DFT results

PBEsol predicts that TiW3 (space group R-3m) has a density of states within about 0.2 eV of the Fermi level of 0.865 states/eV per atom, a mean Fermi velocity of 4.791 10⁵ m/s, a Drude plasma energy (mean over directions) of 6.668 eV, a Drude plasma energy (in the basal plane) of 6.432 eV, a Drude plasma energy (along c) of 7.116 eV and a resistivity times mean free path, ρλ (mean over directions) of 6.847 10⁻¹⁶ Ω m².
AM05 gives manganese disulfide (space group Pnnm) (+1.5% uniaxial strain along [100]) (remark: doubtful) a density of states within about 0.2 eV of the Fermi level of 0.277 states/eV per atom.
PBE gives Pd2BiSb (space group P-6m2) a density of states within about 0.2 eV of the Fermi level of 0.493 states/eV per atom and a mean Fermi velocity of 7.800 10⁵ m/s.
PBE predicts that Li3Cu (space group Pm-3m) has a density of states within about 0.2 eV of the Fermi level of 0.372 states/eV per atom, a shear modulus (Hill average) of 12.15 GPa, a Young's modulus (Hill average) of 31.69 GPa, an elastic constant C11 of 34.54 GPa, an elastic constant C12 of 23.18 GPa and an elastic constant C44 of 20.10 GPa.